Computed values

compound & symmetry & case & method & remark & result \\
\hline
C40 WSi2 & - & Bi(Si) defect, site fraction 1/18 & TM & doubtful: it includes the strain energy of another functional's geometry & ΔE_sub 5.10 eV \\
WSeTe & Pmmn & sheet, 1 layer & HISS & - & theoretical smallest valence-to-conduction band gap at the same k-point 1.707 eV \\
WRuB4 & P-6m2 & V substituting for W, 1 in 4 & DFT (r2SCAN) & - & ΔE_sub -0.03 eV \\
Sc6Al2N & Fm-3m & Pb substituting for Al, 1 in 8 & OFR2 & - & average DOS within approximately ±0.4 eV of the Fermi level 0.874 states/eV per atom \\
YRhGa & Pnma & (010) surface plane, slab thickness = 8.5 Å & r²SCAN+SOC & doubtful: it includes the strain energy of another functional's geometry & E_surf 1.47 J m⁻² \\
Fe4Zn3 & - & (001)-cut slab, roughly 10 Å in thickness, a {100} face of the cubic parent, outermost zinc substituted with indium & SCAN+rVV10 & - & E_vac − E_F 4.10 eV \\
moncheite (PtTe2) & - & Ga(Pt) defect, site fraction 1/9 & DFT-PBEsol & - & average DOS within approximately ±0.4 eV of the Fermi level 0.391 states/eV per atom \\
Ti2NbGe6 & C222 & (001) surface plane, slab thickness = 20.2 Å & HSEsol & - & average DOS within approximately ±0.2 eV of the Fermi level 0.391 states/eV per atom \\